Formula, Case, Theory, Remark, Largest force drawing NH₂ back toward the surface [eV/Å], Vertical displacement of NH₂ at maximum force [Å], "θ of ejected NH₂ (from the normal, on clearing the surface) [°]", in-plane centre-of-mass kinetic energy of the NH₂ group as it comes free [eV], Kinetic energy of the NH₂ group about its centre of mass as it comes free [eV], Total kinetic energy of the slab atoms at the moment the NH₂ comes clear [eV]
(10-10) face of β-Si₃N₄ with 4.5 × 10¹⁴ NH₂/cm² and 4.5 × 10¹⁴ NH/cm², "recoil ejection of NH2 from the surface, recoil: 5.418 eV to whole NH₂, direction: outward normal, surface attachment: 1 N-Si bond, depth of group's N below highest atom: 0.52 Å, cell: 1.32 nm², temperature: 0 K, one trajectory", r²SCAN molecular dynamics, -, 3.87, 0.440, 11, 0.02, 0.04, 0.33
"aminated monoclinic HfO2(001), with 3.8 bridging NH2 and 3.8 bridging OH per nm²", "recoil ejection of NH2 from the surface, single trajectory, recoil energy 5.858 eV, whole NH₂ group kicked along the outward surface normal, 2 N–Hf bonds to the surface, group's N atom 0.82 Å below the topmost atom, 1.06 nm² cell, 0 K", r²SCAN molecular dynamics, -, 3.23, 0.780, 30, 0.15, 0.04, 0.25
"amorphous Si2N2O with 1.7 NH2, 3.4 OH and 3.4 NH per nm²", "recoil ejection of NH2 from the surface, recoil: 5.7 eV to whole NH₂, direction: outward normal, surface attachment: 1 N-Si bond, depth of group's N below highest atom: 0.66 Å, cell: 1.18 nm², temperature: 0 K, one trajectory", r²SCAN molecular dynamics, a learned potential made the glass, 4.58, 0.440, 23, 0.04, 0.08, 0.24